First-principles data

tetragonal Mg₄ZnSeTe₄ (#119) | r²SCAN | hole effective mass (harmonic mean over directions): 0.497 m₀
monoclinic C₈H₁₀ (#14), P = 4 GPa | r2SCAN+D3(BJ) (remark: doubtful) | hole effective mass (harmonic mean over directions): 3.306 m₀